Computed values

HSE06 ΔSCF on r2SCAN+rVV10 geometries gives a Si atom (bonded to 4 O, and to O of the surface) of intact adsorbed Si(OEt)4 on amorphous InGaZnO4 bearing 6.9 OH groups per square nanometer (adsorption density 0.86 nm⁻²) (remark: not checked against measurements; one small patch, and a learned potential made the glass; the surface is metastable, as it has a lower form; partly dissociated, with a bond stretched by over 18%; a bond of the surface opens) a core-level Si 2p3/2 binding-energy shift (relative to Si bonded to 4 O in gaseous Si(OEt)4) of -0.62 eV.

r2SCAN+rVV10 predicts that one In adatom on free-standing monolayer 1T-PtSe2 with one Pt vacancy (adsorption minimum, atom coming from beneath the sheet) has a Bader charge of In of 0.57 e, a Hirshfeld moment of In of 0.02 μB, a net spin moment of 1 μB and a shortest In-Pt distance of 2.91 Å.

B2GP-PLYP-D3(BJ)//ωB97X-D3(BJ) gives the gas-phase ion-pair formation e⁻ + CH2CHO → CH2=C=O⁺ + H⁻ + e⁻ (parent molecule: vinoxy radical) (remark: not checked against measurements) a thermochemical threshold energy at 0 K of 10.41 eV.

PBE0-D4//rev-vdW-DF2 gives crystalline Ga(C4H11N)H3 (C4H11N SMILES: CC(C)(C)N) (molecular crystal in the Pnma structure, primitive cell containing 4 formula units) (remark: the same calculation in rev-vdW-DF2 missed its lab check on differences between like compounds) a static sublimation energy (no vibrations) of 85.1 kJ/mol, a sublimation enthalpy at 298 K (estimated as the static energy minus 2RT) of 80.1 kJ/mol and a D4 dispersion part of the static sublimation energy of 57.4 kJ/mol.

r2SCAN + a Boltzmann size-effect model predicts that Pt5Ca (space group P6/mmm) ((0001) single crystal, transport along [11-20], fully diffuse surface scattering (p = 0)) (remark: not checked against measurements; its bulk resistivity comes from a calculation that missed its lab check) has a thin-film resistivity at 295 K (5 nm thick) of 29.2 μΩ cm, a thin-film resistivity at 295 K (10 nm thick) of 25.0 μΩ cm and a thin-film resistivity at 295 K (20 nm thick) of 22.7 μΩ cm.

PBEsol on HSE06 geometries predicts that interstitial H (charge +1; 1.9 Å into the Si from the interface; nearest its centre are H at 0.0 Å, Si at 1.6 Å and Si at 1.7 Å) in a stack of SiO2 on Si(001) (model 2) (remark: atoms' shifts narrowly missed their lab check; one small model of the interface) has an initial-state Si 2p binding-energy shift caused by the defect (one atom 1.6 Å from the defect's centre) of 0.99 eV, an initial-state Si 2p binding-energy shift caused by the defect (one atom 1.7 Å from the defect's centre) of 1.26 eV, an initial-state O 1s binding-energy shift caused by the defect (one atom 2.3 Å from the defect's centre) of 0.73 eV, an initial-state Si 2p binding-energy shift caused by the defect (one atom 2.5 Å from the defect's centre) of 0.53 eV, an initial-state O 1s binding-energy shift caused by the defect (one atom 2.7 Å from the defect's centre) of 0.83 eV and an initial-state Si 2p binding-energy shift caused by the defect (one atom 3.0 Å from the defect's centre) of 0.41 eV.

transition-state theory on HSE06-D3(BJ)//r2SCAN+rVV10 gives the reaction O-H* + Mo(NtBu)2(NMe2)2 → O-Mo(NtBu)2(NMe2)* + HNMe2 (Mo(NtBu)2(NMe2)2 = bis(tert-butylimido)bis(dimethylamido)molybdenum) at a full inhibitor layer of butylphosphonic acid (bound by BuPO3H2 + OH* → PC4H10O3* + H2O; 5.4 per nm²), less one molecule per cell, on amorphous Al2O3 surface bearing 7.2 OH groups per nm² (lateral cell area 1.11 nm², under 10 Pa of gas) (remark: not checked against measurements; crowded by its periodic images; from a constrained structure, not a true saddle; one patch of a glass that a learned potential made; the final products' energy is unknown; the reference layer relaxed to a lower form; the slab has a lower form; with estimated vibrations) a log10 of the net rate per site in s⁻¹, ignoring competing reactions (150 °C) of -101.0, a log10 of the net rate per site in s⁻¹, ignoring competing reactions (250 °C) of -82.8 and a log10 of the net rate per site in s⁻¹, ignoring competing reactions (350 °C) of -70.4.

HSE06 on r2SCAN geometries gives a Ga atom (bonded to 4 O at 1.84 to 1.90 Å) in amorphous mixed oxide of indium, gallium and zinc in the atomic proportions 2:1:3 (defect-free, melt-quenched sample 2) (remark: such values missed their lab check; a learned potential made the glass) a quadrupole coupling C_Q of ⁷¹Ga of -8.6 MHz.

r2SCAN on HSE06 geometries gives interstitial H next to interstitial O in α-quartz SiO2 (space group P3221) (charge 0, spin 1/2, about C1 symmetry, nucleus: O with 1 H at 0.98 Å and 1 Si at 1.95 Å, part of the defect and with the most spin) (remark: in a test radical the isotropic part was over 25% off the all-electron value) an isotropic ¹⁷O hyperfine coupling a of -88.8 MHz and an axial ¹⁷O hyperfine coupling b (A∥ = a + 2b) of -117 MHz.

rev-vdW-DF2//r2SCAN+rVV10 predicts that the reaction Al* + 3 F* + 2 NH3(g) → Al vacancy + AlF(NH2)2(g) + 2 HF(g) at a top Al atom (originally bonded to 5 F) on α-AlF3(01-12) at the pentacoordinated surface site (1.92 nm² surface cell) (remark: r2SCAN+rVV10 missed its lab check on which materials etch) has an overall reaction energy per atom removed of 6.58 eV.

rev-vdW-DF2 gives cuprous iodide (CuI) (space group P6_3mc) (remark: not checked against measurements) a formation energy (from solid Cu and I₂ gas) of -0.33 eV per atom.

ωB97M(2)//PBE0-D3(BJ) gives the gas-phase reaction SiCl4(PH3) → SiCl4 + PH3 (remark: not checked against measurements; a ligand is only loosely held) a bond dissociation enthalpy at 298 K of 1.8 kJ/mol.

GGA-PBEsol gives ruthenium monoaluminide (RuAl) (space group Pm-3m) (under [211] uniaxial tensile stress) (remark: not checked against measurements; in r2SCAN an instability sets in before the peak) an engineering tensile strain at the peak stress of 20 %.

HSE06//r2SCAN+rVV10 gives initially bare MgO(100), after adsorbing 11.4 HCl per nm² (1.41 nm² cell) (remark: a rebuilt layer, which a real surface needn't reach) a highest occupied level of the slab's upper half (relative to vacuum) of -9.02 eV and a lowest unoccupied level of the slab's upper half (relative to vacuum) of -2.81 eV.

HSE06 on r2SCAN+rVV10 geometries predicts that polar o-phase (Pca21) HfO2 containing uncompensated O vacancies at a site concentration of 1.56% (zero stress, Hf32O63 supercell, homogeneous switching via Pbcm with O atoms crossing the cation planes) (remark: not checked against measurements) has a switching barrier of 191.7 meV per formula unit.

B2GP-PLYP-D3(BJ)//ωB97X-D3(BJ) gives the dipolar dissociation (DD) channel e⁻ + CClBr → Br⁻ + [CCl]⁺ + e⁻ (gas phase) (remark: not checked against measurements) a thermochemical threshold energy at 0 K of 8.19 eV.

ωB97M-V/SMD//B3LYP-D4 gives the aqueous cleavage of the B-O bond of B(OH)2-OPO(OH)2 (a cluster model of borophosphosilicate glass) by water (associative mechanism, in pure water, 3 extra water molecules treated explicitly) (remark: this method missed its lab check) an electronic energy of the product complex relative to the separated reactants of -75.1 kJ/mol.

HSE predicts that a Ga monovacancy adjacent to Ge on the Ga site (V_Ga–Ge_Ga) in β-gallia (space group C2/m) (charge 0, spin 1, on the Ga site with 4 O at a mean 1.84 Å and the Ga site with 4 O at a mean 1.84 Å, about C2h symmetry, nucleus: Ga with 6 O at 1.92 to 2.08 Å, 1.98 Å from the atom with the most spin, mean of 4 alike) (remark: the isotropic part lacks core polarization) has a principal ⁶⁹Ga hyperfine value (smallest in size) of -42.4 MHz, a principal ⁶⁹Ga hyperfine value (middle in size) of -42.7 MHz and a principal ⁶⁹Ga hyperfine value (largest in size) of -43.3 MHz.

ωB97X-D3(BJ) gives gaseous ICl⁺ (doublet, cation of: iodine monochloride) a zero-point energy of 0.030 eV and a harmonic wavenumber of 478 cm-1.

B2GP-PLYP-D3(BJ)//ωB97X-D3(BJ) predicts that the gas-phase dissociative ionization e⁻ + SiBr(NMe2) → Si(NMe2) + Br⁺ + 2 e⁻ (remark: not checked against measurements) has a thermochemical threshold energy at 0 K of 15.44 eV.

harmonic transition-state theory on rev-vdW-DF2 gives the reaction PtCl2(CO)2* + Si* → PtCl(CO)2* + SiCl* on Si-terminated PtSi(011) (axes b < a < c) (remark: this method missed its lab check on barriers; a bond is so stretched that an adsorbate may be little more than its pieces; the saddle has no imaginary mode on a rigid slab) a log10 of the backward rate constant in s⁻¹ (300 °C, per site at unit coverages) of 2.3.

r2SCAN-D4//ωB97X-D3(BJ) gives gaseous Mo(iPrCp)2 (name: bis(isopropylcyclopentadienyl)molybdenum) (remark: not checked against measurements) a vertical electron affinity of 0.33 eV, an adiabatic electron affinity of 0.56 eV and an anion vertical detachment energy of 0.68 eV.

GGA-PBEsol gives a single Ru adatom on the Ir(110) surface (remark: the same calculation in r2SCAN+rVV10 missed its lab check on metal adatoms; functionals disagree on its spin) an adsorption energy from the free atom (negative if bound) of -6.965 eV.

r2SCAN ΔSCF gives a Ga atom (with a share of the trapped electrons; neighbours O at 1.88, 1.91 and 2.00 Å; nearest metal Zn at 2.38 Å; 1.34 Å from the defect) at an O vacancy holding one H (charge -1; as H on metal; the missing O was bonded to 2 Ga and 2 Zn; nearest metals Ga at 1.3 Å, Zn at 1.8 Å, Zn at 2.1 Å, Zn at 3.2 Å and Zn at 3.4 Å) in amorphous Ga-Zn oxide (Ga:Zn = 1:1) (remark: not checked against measurements; a learned potential made the glass; metals trap two of the electrons, and in HSE06 such forms are almost never as stable as charge +1; without the cell's charged background, about 0.2 eV higher per unit of positive charge) a core-level Ga 2p binding-energy shift (relative to its element's mean in the defect-free film) of -0.95 eV.